Li2Ga2Se3S (space group C2) by hybrid DFT (HSE06) => median photon energy hν for optical transitions 7.024 eV, mixing enthalpy with respect to I-42d LiGaS2 and I-42d LiGaSe2 3.321 meV atom⁻¹
T-yttrium tantalate by hybrid DFT (HSE06) => median photon energy hν for optical transitions 10.77 eV
CdZn4O5 (space group I-4) by Hartree-Fock => median photon energy hν for optical transitions 19.41 eV
Mg2TeSe (space group P4/mmm) by hybrid DFT (HSE06) => median photon energy hν for optical transitions 5.816 eV, mixing enthalpy with respect to Fm-3m MgSe and Fm-3m MgTe 57.27 meV atom⁻¹
Ba4ZnCdAs2Sb2 (space group Cm) by DFT (r2SCAN) => median photon energy hν for optical transitions 3.182 eV
SiSbTe2S (space group P1) by HSE06+D3(BJ) => median photon energy hν for optical transitions 3.318 eV
AgH4WNS4 (space group I-4) by TASK => median photon energy hν for optical transitions 5.590 eV
Ag3Sc2AlO6 (space group C2/m) by HISS => median photon energy hν for optical transitions 7.764 eV